Computed values

| Compound | System | Method | Remark | Solution energy (taking up wurtzite BeO and giving off monoclinic ZrO2) [eV per Be] |
|---|---|---|---|---|
| isolated slab with 6 metal-atom layers built from bulk ferroelectric Pca21 ZrO2 in the (001) orientation | [001] polar axis, 1×2 in-plane cell, 2 × (OH⁻ added to the positive side, H⁺ to the negative side), 1 × Zr→Be substitution and 1 × O vacancy in each 53 Å² cell, dopants at mid-thickness | PBEsol on r²SCAN+rVV10 geometries | not checked against measurements; includes a rearrangement of a face | 1.338 |